DFT results

monoclinic CNZr2 (C2/m, monoclinic), (010) surface plane, thickness t = 6.6 Å / DFT (PBE) / mean distance to the nearest neighbour: 2.168 Å / distance between the film's outermost nuclei: 4.873 Å / shortest distance between two atoms: 2.130 Å
α-cristobalite O2Si (P41212, tetragonal), (001) surface plane, thickness t = 7.1 Å / r2SCAN meta-GGA / ionization potential: 8.4 eV [experiment: O2Si (amorphous): ionisation energy 9.4 eV]
zinc-blende CdS (F-43m), (110) surface, 12.6 Å film / HSE06@PBE / theoretical smallest direct gap: 2.293 eV [experiment: bulk CdS (cubic, F-43m): band gap 2.5 eV (298 K)]
monoclinic AsS2SeTl3 (Cm, monoclinic) / r2SCAN meta-GGA (remark: doubtful: the cell and its end members may not have kept one structure) / energy of mixing from Tl3AsSe3 and Tl3AsS3 in the R3m structure: 1.901 meV/atom